We ran OFR2 on a neutral vacancy on the antimony sublattice in AsIn4N2Sb (Pmm2, orthorhombic) (supercell of 32 atoms) and found that its average DOS within approximately ±0.4 eV of the Fermi level is 0.235 states/eV per atom.
When C3HfNTa4 (Cm, monoclinic) is calculated with vdW-DF-cx, the average DOS within approximately ±0.4 eV of the Fermi level is 0.403 states/eV per atom.
We ran DFT (r2SCAN) on B3Pd7 (P6_3mc, hexagonal) and found that its average DOS within approximately ±0.4 eV of the Fermi level is 0.324 states/eV per atom.
When Ir2Pt (I4/mmm) is calculated with DFT (PBEsol), the average DOS within approximately ±0.4 eV of the Fermi level is 1.192 states/eV per atom.
We ran DFT (r2SCAN) on Y6CSe5 (C2/m) and found that its average DOS within approximately ±0.4 eV of the Fermi level is 0.394 states/eV per atom.
We ran DFT (r2SCAN) on La6Bi3SbTe2 (C2/m) and found that its average DOS within approximately ±0.4 eV of the Fermi level is 0.399 states/eV per atom.
We ran DFT (r2SCAN) on Cu11Sb3 (Pm) and found that its average DOS within approximately ±0.4 eV of the Fermi level is 0.228 states/eV per atom.
When C4Ge3 (Cm, monoclinic) is calculated with HSE12s, the average DOS within approximately ±0.4 eV of the Fermi level is 0.139 states/eV per atom.
When a cobalt dopant on a ruthenium site (next to 8 Al, 2 Ni and 4 Ru) in Al7Ni2Ru5 (P4/mmm, tetragonal) (10% Co doping) is calculated with BEEF-vdW, the average DOS within approximately ±0.4 eV of the Fermi level is 0.560 states/eV per atom.
We ran hybrid DFT (HSE06) on a neutral O interstitial in LaCr2Si2C (P4/mmm) (24-atom cell) (remark: doubtful: the cells may be in different spin or electronic states, so their differences needn't come from the stated change) and found that its average DOS within approximately ±0.4 eV of the Fermi level is 0.314 states/eV per atom.
When BaSrGe3 (C2/c) is calculated with DFT (PBEsol), the average DOS within approximately ±0.4 eV of the Fermi level is 0.501 states/eV per atom.
When a neutral vacancy on the platinum sublattice in PtRh2Y5 (Fmmm, orthorhombic) (supercell of 32 atoms) is calculated with DFT (r2SCAN), the average DOS within approximately ±0.4 eV of the Fermi level is 0.831 states/eV per atom.
We ran DFT (PBEsol) on a neutral Sn vacancy (site 4 of 8) in Sn8Ge7Si (P3m1) (48-atom cell) and found that its average DOS within approximately ±0.4 eV of the Fermi level is 0.209 states/eV per atom.
We ran r²SCAN+D3(BJ)-ATM on Y8SiSe3S4 (R-3m) and found that its average DOS within approximately ±0.4 eV of the Fermi level is 0.354 states/eV per atom.
We ran OFR2 on a neutral Au vacancy (site 1 of 7) in Au14CuGe (Amm2) (32-atom cell) and found that its average DOS within approximately ±0.4 eV of the Fermi level is 0.337 states/eV per atom.
We ran DFT (PBEsol) on a selenium dopant on a tellurium site (next to 3 Ag and 3 Sb) in Ag4GeSb3Te8 (R-3m, rhombohedral) (6.25% Se doping) and found that its average DOS within approximately ±0.4 eV of the Fermi level is 0.306 states/eV per atom.